Within r2SCAN, YAlIrO6 (space group P-31c) is found to have a nearest neighbours (Al–O) of 1.90 Å, a nearest neighbours (Ir–O) of 1.93 Å and a nearest neighbours (Y–O) of 2.29 Å.
Within r2SCAN+rVV10, Na2NbI6 (space group R-3, #148) is found to have a nearest neighbours (Nb–I) of 2.82 Å and a nearest neighbours (Na–I) of 3.13 Å.
Within r2SCAN, PdAgAu6 (space group P4/mmm, #123) is found to have a nearest neighbours (Au–Au) of 2.86 Å, a nearest neighbours (Ag–Au) of 2.88 Å and a nearest neighbours (Pd–Au) of 2.88 Å.
Gd3Ni5Al19 (space group Cmcm) was studied in r2SCAN, where its nearest neighbours (Ni–Al) equals 2.35 Å, its nearest neighbours (Al–Al) equals 2.59 Å and its nearest neighbours (Gd–Al) equals 3.05 Å.
SrAuZn2Al (space group I4mm, #107) was studied in r2SCAN, where its nearest neighbours (Au–Al) equals 2.52 Å, its nearest neighbours (Zn–Al) equals 2.58 Å and its nearest neighbours (Sr–Au) equals 3.38 Å.
Within r2SCAN, AcCu2Al (space group R-3m) is found to have a nearest neighbours (Cu–Al) of 2.51 Å and a nearest neighbours (Ac–Cu) of 3.08 Å.
Cs6Au2OCl2 (space group C2/m, #12) was studied in r2SCAN+rVV10, where its nearest neighbours (Cs–O) equals 2.84 Å, its nearest neighbours (Cs–Cl) equals 3.37 Å and its nearest neighbours (Cs–Au) equals 3.54 Å.
Within r2SCAN+rVV10, Rb3Sn4Br12 (space group Im-3, #204) is found to have a nearest neighbours (Sn–Br) of 2.86 Å and a nearest neighbours (Rb–Br) of 3.53 Å.
BaMg4Ag2 (space group P4_2/mnm, #136) was studied in r2SCAN, where its nearest neighbours (Mg–Ag) equals 2.88 Å and its nearest neighbours (Ba–Ag) equals 3.36 Å.
Tl2RuBr6 (space group P4/mnc, #128) was studied in r2SCAN+rVV10, where its nearest neighbours (Ru–Br) equals 2.47 Å and its nearest neighbours (Tl–Br) equals 3.39 Å.
Sr3Bi2 (space group R-3, #148) was studied in r2SCAN+rVV10, where its nearest neighbours (Sr–Bi) equals 3.30 Å.
CuInGa (space group P4_2/mmc, #131) was studied in r2SCAN, where its nearest neighbours (Cu–Ga) equals 2.62 Å and its nearest neighbours (Cu–In) equals 2.62 Å.
Within r2SCAN+U+rVV10, KCaCoCl5 (space group C2/c, #15) is found to have a nearest neighbours (Co–Cl) of 2.28 Å, a nearest neighbours (Ca–Cl) of 2.62 Å and a nearest neighbours (K–Cl) of 3.02 Å.
Within r2SCAN, K2Zn(SO4)2·6H2O (space group P2_1/c, #14) is found to have a nearest neighbours (H–O) of 0.98 Å, a nearest neighbours (S–O) of 1.48 Å, a nearest neighbours (Zn–O) of 2.02 Å and a nearest neighbours (K–O) of 2.72 Å.
LaTiPd6 (space group P4/mmm, #123) was studied in r2SCAN, where its nearest neighbours (Pd–Pd) equals 2.73 Å, its nearest neighbours (Ti–Pd) equals 2.73 Å and its nearest neighbours (La–Pd) equals 2.87 Å.
AgZn4Ga5 (space group C2/m) was studied in r2SCAN, where its nearest neighbours (Zn–Ga) equals 2.62 Å, its nearest neighbours (Zn–Zn) equals 2.63 Å, its nearest neighbours (Ga–Ga) equals 2.68 Å and its nearest neighbours (Ag–Zn) equals 2.74 Å.